Calculated properties

Within r2SCAN+rVV10, the reaction O-H* + Ru(chd)(CO)3 → O-Ru(CO)3(chd·H)* (Ru(chd)(CO)3 = tricarbonyl(1,3-cyclohexadiene)ruthenium) at a full inhibitor layer of bis(dimethylamino)dimethylsilane (bound by SiMe2(NMe2)2 + H* → SiC4H12N* + C2H7N; 2.1 per nm²), less one molecule per cell, on OH-terminated amorphous SiO2 (4.1 OH nm⁻²) (slab cell with a surface area of 1.45 nm²) (remark: an unconfirmed saddle; one patch of a glass that a learned potential made; the reference layer relaxed to a lower form; the slab has a lower form) is found to have a qB(reacting O, TS) from Bader charge analysis of -1.43 e, a qB(reacting H, TS) from Bader charge analysis of 0.48 e, a qB(reacting Ru, TS) from Bader charge analysis of 0.94 e and a qB(reacting C, TS) from Bader charge analysis of -0.17 e.